{"formula": "CuPo", "sg": "#216", "xc": "PET-MAD-S 1.6 (machine-learned potential)", "ΔHf [eV/atom]": 0.14}
{"formula": "Cu3AgPd2", "sg": "#139", "case": "I4/mmm ordering, 67% unlike pairs", "xc": "r²SCAN+SOC", "remark": "doubtful: it includes the strain energy of another functional's geometry", "ΔHf [eV/atom]": -0.08}
{"formula": "Ti3TaSiC2", "sg": "#63", "xc": "PET-MAD-S 1.6 (machine-learned potential)", "ΔHf [eV/atom]": -0.90}
{"formula": "Fe8Ir", "sg": "#139", "xc": "SevenNet-0 (machine-learned potential)", "ΔHf [eV/atom]": -0.03}
{"formula": "AlNi5Se2", "sg": "#139", "xc": "LDA", "ΔHf [eV/atom]": -0.44}
{"formula": "TaPd7", "sg": "C2/m", "xc": "WC", "remark": "doubtful: it includes the strain energy of another functional's geometry", "ΔHf [eV/atom]": -0.32}
{"formula": "NbSn2HfS8", "sg": "#12", "xc": "HSE06", "remark": "doubtful: it includes the strain energy of another functional's geometry", "ΔHf [eV/atom]": -0.83}
{"formula": "Ta5C3As2", "sg": "#166", "xc": "HSE06", "ΔHf [eV/atom]": -0.69}
{"formula": "Sn5Ge6C", "sg": "#6", "xc": "HSE06", "ΔHf [eV/atom]": 0.35}
{"formula": "Pd4Lu", "sg": "#87", "xc": "PET-OMAD-S (machine-learned potential)", "ΔHf [eV/atom]": -0.55}
{"formula": "Ti6Sc2N", "sg": "P-3m1", "xc": "PBEsol", "ΔHf [eV/atom]": -0.41}
{"formula": "Au5Ca", "sg": "#191", "xc": "PET-OMat-S (machine-learned potential)", "ΔHf [eV/atom]": -0.42}